Computed values

| compound | method | effective work function (EWF) [eV] |
|---|---|---|
| WC on 2.8 nm HfO2 and 0.4 nm SiO2, oxygen plane with 1 N, contact plane with 2 Mo and 2 Pt | PBEsol interface line-up with HSE06 oxide band edges | 4.98 |
| TiC/2.1 nm HfO2/0.7 nm SiO2 (O plane: 3 C, contact plane: 3 Hf + 1 Ta) | PBEsol interface line-up with HSE06 oxide band edges | 4.60 |